According to r2SCAN meta-GGA, nitrogen diffusing interstitially in orthorhombic nickel monosilicide (space group Pnma) (path: the lowest for long-range travel along one line) (remark: a rival form or path lies close; not checked against measurements) has a lowest principal value of the saddle's elastic dipole less the ground state's orientation average (positive if it expands the crystal) of -7.5 eV, a middle principal value of the saddle's elastic dipole less the ground state's orientation average (positive if it expands the crystal) of 1.4 eV and a highest principal value of the saddle's elastic dipole less the ground state's orientation average (positive if it expands the crystal) of 11.7 eV. At the transition-state theory on rev-vdW-DF2//r²SCAN+rVV10 level, the reaction O-H* + MoCl5 → O-MoCl4* + HCl at a full inhibitor layer of ethanol (bound by EtOH + OH* → C2H5O* + H2O; 3.4 per nm²) on amorphous MoO3 with 4.1 OH per nm² (a model of molybdenum's native oxide) (1.46 nm² cell, gas at 10 Pa) (remark: not checked against measurements; from a constrained structure, not a true saddle; one patch of a glass that a learned potential made; the products lie above the transition state; with estimated vibrations) shows a log10 of the rate constant of the reaction from the adsorbed state in s⁻¹ (400 °C) of 6.0. At the r²SCAN+rVV10 level, the reaction H2 → H* + H* on w-CoO(0001) with a bridging OH density of 5.7 × 10¹⁴ cm⁻² (Co native oxide model) (1.40 nm² cell) (remark: this method missed its lab check on barriers) shows an activation barrier (from the adsorbed state) of 0.40 eV and a transition-state energy (relative to the separated reactants) of 0.29 eV. At the rev-vdW-DF2 level, the Al(N(CH3)2)Cl fragment adsorbed on the aluminum-terminated (110) surface of Al3Ti (remark: this method missed its lab check) shows a formation energy (against Al(s), CH4(g), NH3(g), HCl(g) and H2(g)) of -1.36 eV. According to scalar-relativistic Hartree-Fock, the Cr–Hg pair (neutral atoms, isolated) (lowest electronic state found, relative to the separate atoms) (remark: not checked against measurements) has an interaction energy (2.2 Å apart) of 2.103 eV, an interaction energy (2.4 Å apart) of 1.028 eV and an interaction energy (2.6 Å apart) of 0.512 eV. According to optB88-vdW//rev-vdW-DF2, SiH2I2* on Si-terminated CoSi2(111) precovered with 16.1 Si*/nm² (1.12 nm² cell) (remark: the same calculation in rev-vdW-DF2 missed its lab check on clean surfaces) has an adsorption energy (negative if bound) of -0.62 eV and a change in adsorption energy from the clean surface (positive if weaker) of 0.01 eV. According to r2SCAN meta-GGA, (310) cleavage of RuAl (ruthenium aluminide) (space group Pm-3m) (cut between atomic planes 0.94 Å apart, with Ru and Al outermost on both sides) has a density of broken bonds of 71.2 per nm² and a longitudinal elastic stiffness along the plane's normal of 360 GPa. At the r²SCAN+rVV10 level, a surface Si atom (bonded to 3 Si, and to Al of the adsorbate; 0.1 Å below the adsorbate-free surface's top heavy atom; one of 2 alike) beside reacted AlEt3 (split into C4H10Al (on Si) and C2H5 (on Si)) on clean Si(100)-p(2×2) surface with asymmetric dimers (coverage 0.85 per nm²) (remark: other products may be lower) shows a shortest bond length Si-Si of 2.37 Å, a longest bond length Si-Si of 2.40 Å and a bond length Si-Al (to the adsorbate) of 2.58 Å.